Calculated properties

a (110)-oriented FeRuScTa surface (F4̄3m) (d_slab = 6.6 Å) was studied in r2SCAN meta-GGA (remark: doubtful), where its work function equals 4.3 eV.
Within N12, S(Cl) in a sheet of AsClTe (substitution level 1/12) (remark: doubtful) is found to have a work function of 4.9 eV.
a (001)-oriented Pd₂Te surface (I4/mmm) (d_slab = 16.5 Å) was studied in rev-vdW-DF2, where its work function equals 4.5 eV.
a (100)-oriented Al₃Mn surface (P4₂/mnm) (d_slab = 15.5 Å) was studied in r2SCAN meta-GGA, where its work function equals 3.7 eV.
a (110)-oriented BiHoNi surface (F4̄3m) (d_slab = 4.5 Å) was studied in PBEsol+U, where its work function equals 3.3 eV.
Within r2SCAN meta-GGA, a (101)-oriented AgLa₃Mg₂ surface (P4/mmm) (d_slab = 11.0 Å) is found to have a work function of 2.8 eV.
The (100) surface of Ca2Al3 (Fdd2) (12.7 Å film) was studied in GGA-PBEsol, where its work function equals 3.1 eV.
Within r2SCAN meta-GGA, Cl(Te) (3-fold site) in a sheet of As₂Te₃ (diarsenic tritelluride) (x_Cl = 4.76%) (remark: doubtful) is found to have a work function of 4.4 eV.